{"formula": "Sc6Co2Si", "sg": "Immm", "xc": "DFT-r2SCAN", "3d-projected local density of states at the Fermi level per eV per scandium atom": 0.45, "3d-projected local density of states at the Fermi level per eV per cobalt atom": 0.24, "3p-projected local density of states at the Fermi level per eV per silicon atom": 0.044}